Computed values

HSE06 on r2SCAN geometries run on amorphous InGaZnO4 (cooled at 3 K/ps), O atom (bonded to 1 In, 1 Ga and 1 Zn; 3.23 Å from the defect) at interstitial H (charge -1; as H on metal; nearest metals In at 1.8 Å, Zn at 1.9 Å, Zn at 2.1 Å, Zn at 2.3 Å and In at 3.2 Å) (remark: such values missed their lab check; a learned potential made the glass; usually not the lowest form at this charge; includes a lasting rearrangement of the glass) finished: oxygen-17 quadrupolar coupling C_Q = 3.41 MHz